When Sc_Sr (12-fold site) in Sr5Bi2O2 [No. 123] (1 out of 20) is calculated with r2SCAN meta-GGA (remark: doubtful: the moment doesn't fit the electron count, so bands are partly filled on this k-mesh), the net magnetic moment of the simulation cell (spin only) is 0.750 μB and the largest on-site spin moment is 0.242 μB.